Calculated properties

formula & system & functional & remark & shortest bond from adsorbate Ga to surface Ru [Å] & shortest bond from adsorbate C to surface Ru [Å] & largest change in Ga-C bond length on adsorption [Å] & largest change in C-H bond length on adsorption [Å] \\
\hline
GaMe3 adsorbed on bare Ru(0001) & adsorbed as the whole molecule, 0.99 per square nanometre & r²SCAN+rVV10 & at best metastable, as a reacted form is lower in r2SCAN+rVV10 & 2.58 & 2.55 & 0.066 & 0.021 \\